With r2SCAN on HSE06 geometries, we obtain for a vacancy–zinc defect pair ($\mathrm{V_{O}}$–$\mathrm{Zn_{Ga}}$) in beta-Ga$_2$O$_3$ (charge 0, spin 1/2, on the O site with 3 Ga at a mean 1.91 Å and the Ga site with 6 O at a mean 2.00 Å, about C1 symmetry, nucleus: Ga with 5 O at 1.91 to 1.98 Å, 3.51 Å from the atom with the most spin) (remark: this charge is never the stable one; the isotropic part lacks core polarization; in a test radical the isotropic part was over 25% off the all-electron value) an isotropic ⁶⁹Ga hyperfine coupling a of 97.5 MHz and an axial ⁶⁹Ga hyperfine coupling b (A∥ = a + 2b) of 6.56 MHz.